| compound | symmetry | case | theory | remark | energy of substitution [eV] |
|---|---|---|---|---|---|
| MgCd5S6 | No. 146 | Zn_Cd (site 3 of 3), 1 in 20 | PBEsol+D3(BJ) | doubtful: it includes the strain energy of another functional's geometry | -0.30 |
| TaMn2Ga | No. 123 | Sc_Ta, 1 in 8 | MACE-MPA-0 (machine-learned potential) | doubtful: it relaxed to a cell whose proportions differ from the given one's by over 8% | 0.28 |
| TaZn3 | P63/mmc | Nb substituting for Ta (site 2 of 2), 1 in 12 | r2SCAN+rVV10 | - | -0.40 |
| L12 TaRh3 | - | Zr_Ta, 1 in 8 | BLYP | doubtful: it includes the strain energy of another functional's geometry | -0.67 |
| In3GaAl3P7 | No. 160 | Sn_In (site 1 of 3), 1 in 9 | DFT-HSE06 | - | 1.67 |
| Pb5Sn2Se2Te5 | No. 8 | Ga_Pb (site 5 of 5), 1 in 15 | DFT-HSE06 | doubtful: it includes the strain energy of another functional's geometry | 0.88 |
| tetragonal lead titanium oxide | No. 99 | Ru_Ti, 1 in 8 | r2SCAN+rVV10 | - | 7.23 |
| SnTiO3 | No. 2 | Bi_Sn, 1 in 6 | DFT (LDA) | doubtful: it includes the strain energy of another functional's geometry | 1.95 |